Calculations on AlCl3* → AlCl2* + Cl* on the Al-terminated Al3Ta(110) surface with 8.6 CH3O/nm² preadsorbed (slab area 1.4 × 10⁻¹⁴ cm² per cell) with rev-vdW-DF2 (remark: this method missed its lab check on clean surfaces' barriers; the saddle has no imaginary mode on a rigid slab; the surface itself rearranges; counts from the reactant's rearranged layer; the top may be too high, as its layer is in a higher form than the reactant's) yield a transition-state energy relative to the gas-phase reactant of 0.99 eV. Calculations on the dissociation of adsorbed NH3 into NH2* and H* on Ir(211) bearing 1.6 hexafluoroacetylacetonate per nm² (1.82 nm² cell, hfac: hexafluoroacetylacetonate) with optB88-vdW//rev-vdW-DF2 (remark: the same calculation in rev-vdW-DF2 missed its lab check on clean surfaces' barriers; any barrier to entering the layer is left out) yield a transition-state energy relative to the gas-phase reactant of -0.61 eV. Calculations on the step N2H4* → NH2NH* + H* on COD-precovered Ru(0001) (1.3 COD/nm²) (1.59 nm² cell, cod: 1,5-cyclooctadiene) with r²SCAN+rVV10//rev-vdW-DF2 (remark: the same calculation in rev-vdW-DF2 missed its lab check on clean surfaces' barriers; any barrier to entering the layer is left out) yield a transition-state energy relative to the gas-phase reactant of -0.60 eV. With optB88-vdW//rev-vdW-DF2, we obtain for the elementary step Si2H6_ad → 2 SiH3_ad on Rh(211) with a Cl precoverage of 5.6 × 10¹⁴ atoms/cm² (slab area 1.07 × 10⁻¹⁴ cm² per cell) (remark: the same calculation in rev-vdW-DF2 missed its lab check on clean surfaces' barriers; the path may rise further; any barrier to entering the layer is left out; only an estimate, as no saddle converged) a transition-state energy relative to the gas-phase reactant of -0.43 eV. Calculations on the splitting of surface-bound Al(CH3)2Cl into adsorbed Al(CH3)2 and one chlorine adatom on the aluminum-terminated (100) face of RuAl precovered with 16.7 oxygen atoms per square nanometer (slab area 1.07 × 10⁻¹⁴ cm² per cell) with optB88-vdW//rev-vdW-DF2 (remark: the same calculation in rev-vdW-DF2 missed its lab check on clean surfaces' barriers; the layer has a lower arrangement that the search missed; the surface itself rearranges; counts from the reactant's rearranged layer; any barrier to entering the layer is left out) yield a transition-state energy relative to the gas-phase reactant of -2.58 eV. With optB88-vdW//rev-vdW-DF2, we obtain for MoO2Br2* → MoO2Br* + Br* on Mo(110) precovered with 14.3 Al/nm² (slab area 1.12 × 10⁻¹⁴ cm² per cell) (remark: the same calculation in rev-vdW-DF2 missed its lab check on clean surfaces' barriers) a transition-state energy relative to the gas-phase reactant of -3.76 eV and a difference in gas-referenced transition-state energy between the covered and clean surfaces (covered − clean) of 1.36 eV. With r²SCAN+rVV10//rev-vdW-DF2, we obtain for the splitting of surface-bound MoF6 into adsorbed MoF5 and one fluorine adatom on the silicon-terminated (110) face of Mo3Si precovered with 14.8 hydrogen atoms per square nanometer (slab area 1.35 × 10⁻¹⁴ cm² per cell) (remark: the same calculation in rev-vdW-DF2 missed its lab check on clean surfaces' barriers; any barrier to entering the layer is left out) a transition-state energy relative to the gas-phase reactant of -2.22 eV. With rev-vdW-DF2, we obtain for the dissociation of Co(CO)3(NO)* into Co(CO)3* and NO* on the Co/Si-terminated CoSi(100) surface precovered with 13.7 Si atoms per nm² (slab area 1.17 × 10⁻¹⁴ cm² per cell) (remark: this method missed its lab check on clean surfaces' barriers; the surface itself rearranges) a transition-state energy relative to the gas-phase reactant of -1.36 eV. With optB88-vdW//rev-vdW-DF2, we obtain for the reaction Al(iPr-amd)(C2H5)2* → Al(C2H5)2* + iPr-amd* on Al-terminated NiAl(100) (iPr-amd: N,N'-diisopropylacetamidinate) (remark: the same calculation in rev-vdW-DF2 missed its lab check) a transition-state energy relative to the gas-phase reactant of -1.84 eV. Calculations on the decomposition of AlCl3* to AlCl2* + Cl* on the Al/Ir termination of IrAl(110) in the presence of preadsorbed aluminum (3.9 atoms/nm²) (slab area 1.02 × 10⁻¹⁴ cm² per cell) with optB88-vdW//rev-vdW-DF2 (remark: the same calculation in rev-vdW-DF2 missed its lab check on clean surfaces' barriers) yield a transition-state energy relative to the gas-phase reactant of -1.49 eV. With RPBE//rev-vdW-DF2, we obtain for the reaction AlI3* → AlI2* + I* on Al-terminated γ-TiAl(110) precovered with 4.4 N(CH3)2 per nm² (slab area 1.37 × 10⁻¹⁴ cm² per cell) (remark: the saddle has no imaginary mode on a rigid slab; the layer rearranges into a higher form than its reference, and a lower one may exist; any barrier to entering the layer is left out) a transition-state energy relative to the gas-phase reactant of 2.43 eV. With rev-vdW-DF2, we obtain for the reaction Si2Cl6* → SiCl2SiCl3* + Cl* on Si-terminated ZrSi2(021) (axes c < a < b) (remark: this method missed its lab check; DFT didn't follow the whole path) a transition-state energy relative to the gas-phase reactant of -0.33 eV. Calculations on the splitting of surface-bound SiH2Cl2 into adsorbed SiH2Cl and one chlorine adatom on the silicon-terminated (10-12) face of TaSi2 precovered with 7.9 bromine atoms per square nanometer (slab area 1.53 × 10⁻¹⁴ cm² per cell) with RPBE//rev-vdW-DF2 (remark: the layer has a lower arrangement that the search missed; the surface itself rearranges; the layer rearranges into a higher form than its reference, and a lower one may exist; may include a further rebuilding of the surface; only an estimate, as no saddle converged) yield a transition-state energy relative to the gas-phase reactant of 3.64 eV. Calculations on the elementary step *SiH3Cl → *SiH2Cl + *H on Si-terminated C54-TiSi2(111) in the presence of 4.4 preadsorbed CH3CH(CH3)O per nm² (slab area 1.36 × 10⁻¹⁴ cm² per cell) with r²SCAN+rVV10//rev-vdW-DF2 (remark: the same calculation in rev-vdW-DF2 missed its lab check on clean surfaces' barriers; the layer has a lower arrangement that the search missed; the surface itself rearranges; counts from the reactant's rearranged layer; the top may be too high, as its layer is in a higher form than the reactant's; the search may have missed a lower arrangement of the layer; any barrier to entering the layer is left out) yield a transition-state energy relative to the gas-phase reactant of 0.21 eV. With optB88-vdW//rev-vdW-DF2, we obtain for the elementary step SiH2I2* → SiHI2* + H* on the F-precovered (5.1 per nm²) Si-terminated IrSi(011) surface, axes b < a < c (slab area 1.57 × 10⁻¹⁴ cm² per cell) (remark: the same calculation in rev-vdW-DF2 missed its lab check on clean surfaces' barriers; any barrier to entering the layer is left out; the saddle is mainly another motion than the bond's breaking) a transition-state energy relative to the gas-phase reactant of -0.87 eV. Calculations on the reaction RuCl4* → RuCl3* + Cl* on Ru/Si-terminated CsCl-type RuSi(110) precovered with 12.3 H per nm² (0.97 nm² cell) with rev-vdW-DF2 (remark: this method missed its lab check on clean surfaces' barriers; the saddle has no imaginary mode on a rigid slab; the layer rearranges into a higher form than its reference, and a lower one may exist) yield a transition-state energy relative to the gas-phase reactant of -1.91 eV and a difference in gas-referenced transition-state energy between the covered and clean surfaces (covered − clean) of 2.07 eV. Calculations on the reaction TiI4* → TiI3* + I* on Al-terminated Al3Ti(110) precovered with 3.6 CH3CH(CH2)CH3 per nm² (1.4 nm² cell) with optB88-vdW//rev-vdW-DF2 (remark: the same calculation in rev-vdW-DF2 missed its lab check on clean surfaces' barriers; any barrier to entering the layer is left out) yield a transition-state energy relative to the gas-phase reactant of -0.09 eV. With rev-vdW-DF2, we obtain for bond cleavage in MoF5* forming MoF4* + F* on Si-terminated tetragonal MoSi2(112) after preadsorption of 14.5 F atoms nm⁻² (slab area 1.24 × 10⁻¹⁴ cm² per cell) (remark: this method missed its lab check on clean surfaces' barriers; the layer has a lower arrangement that the search missed; the surface itself rearranges; counts from the reactant's rearranged layer; the top may be too high, as its layer is in a higher form than the reactant's; may include a further rebuilding of the surface) a transition-state energy relative to the gas-phase reactant of 0.88 eV. Calculations on the reaction Rh(CH2CHCH2)(CO)2* → Rh(CH2CCH2)(CO)2* + H* on Si-terminated MnP-type RhSi(011) (axes b < a < c) precovered with 7.6 Cl per nm² (1.58 nm² cell) with RPBE//rev-vdW-DF2 (remark: the layer rearranges into a higher form than its reference, and a lower one may exist; the barrier may be too low, as DFT didn't follow the whole path) yield a transition-state energy relative to the gas-phase reactant of 2.78 eV and a difference in gas-referenced transition-state energy between the covered and clean surfaces (covered − clean) of 2.10 eV. With RPBE//rev-vdW-DF2, we obtain for SiH4* → SiH3* + H* on Si-terminated CoSi2(111) with 3.4 EtCp nm⁻² preadsorbed (slab area 1.49 × 10⁻¹⁴ cm² per cell) (remark: the layer has a lower arrangement that the search missed; the barrier may be too high, as the path starts above the reactants' lowest state; DFT didn't follow the whole path) a transition-state energy relative to the gas-phase reactant of 1.09 eV. Calculations on H loss from Si3H8* to give SiH3SiH2SiH2* and H* on the Si-terminated (112) facet of tetragonal-phase WSi2 already carrying 6.4 Br adatoms per nm² (slab area 1.24 × 10⁻¹⁴ cm² per cell) with rev-vdW-DF2 (remark: this method missed its lab check on clean surfaces' barriers; the layer has a lower arrangement that the search missed; the surface itself rearranges; the layer rearranges into a higher form than its reference, and a lower one may exist; the saddle is mainly another motion than the bond's breaking) yield a transition-state energy relative to the gas-phase reactant of 0.68 eV.